Calculated properties

DFT (r2SCAN) gives Lu3GaC2F4 [Cm] a lowest Γ-point phonon frequency excluding acoustic modes (imaginary reported as negative) of -61.96 cm⁻¹, a direction-averaged optical dielectric constant of 5.063 and a mean long-wavelength refractive index of 2.250. DFT (LDA) predicts that monoclinic InGa₃N₃As [#8] (remark: doubtful: it includes the strain energy of another functional's geometry) has a ΔEf of -0.22 eV per atom. DFT (LDA) predicts that CaInSiH [P3m1] has a compression modulus of 55 GPa. DFT-PBEsol gives monoclinic HgSc₂Se₂Te₂ [#5] (-1.5% biaxial strain parallel to (001)) (remark: without LO-TO splitting) a highest phonon wavenumber at q = 0 (without LO–TO splitting) of 283 cm⁻¹. DFT (r2SCAN) gives monoclinic Sr₂SbAsH₂ [#6] a density of 4.220 g/cc, a ⟨dNN⟩ of 2.019 Å, a mean nearest-neighbour distance of As of 1.547 Å and a mean nearest-neighbour distance of Sb of 1.744 Å. r2SCAN+D3(BJ) gives trigonal Ti₆In₂O [#164] a density of states within about 0.2 eV of the Fermi energy of 0.899 states/eV per atom. LDA (VWN) gives Ag2PbBr4 [C2/m] (+1.5% biaxial strain in the (010) plane) a calculated energy gap of 2.20 eV. DFT-PBEsol gives rhombohedral Cs₂FCl [#166] a ΔEf of -2.32 eV per atom. hybrid DFT (HSE06) predicts that tetragonal BaMnPF [#129] (remark: doubtful) has a calculated energy gap of 0.58 eV. DFT-PBEsol predicts that monoclinic Au₂CdSiSe₂Te₂ [#5] has a ΔEf of -0.13 eV per atom. hybrid DFT (HSE06) gives orthorhombic Mg₂ZnO₃ [#71] (+1.6% strain along the [001] axis, no transverse cell relaxation) a calculated direct gap Eg,dir of 5.133 eV. HISS gives orthorhombic MoPt₂ [#71] (+0.8% biaxial strain parallel to (100)) a lowest Γ-point phonon frequency excluding acoustic modes (imaginary reported as negative) of 112.6 cm⁻¹. DFT-PBEsol predicts that orthorhombic GaAlAsSb [#25] (-0.8% biaxial strain parallel to (001)) has a V/N of 25.5 Å³ per atom. DFT (LDA) gives rhombohedral BaSr₂Tl₄O₉ [#155] (remark: doubtful: it includes the strain energy of another functional's geometry) a ΔEf of -1.72 eV per atom. r2SCAN+D3(BJ) predicts that tetragonal Ga₄CO₄ [#82] (under uniaxial strain of +1% in the [110] direction) has a calculated energy gap of 2.56 eV. r2SCAN+D3(BJ)-ATM predicts that rhombohedral In₇PAs₆ [#160] (under uniaxial strain of +1% in the [11-20] direction) (remark: doubtful: the gap is so narrow that the bands may be crossed or inverted) has a calculated energy gap of 0.13 eV.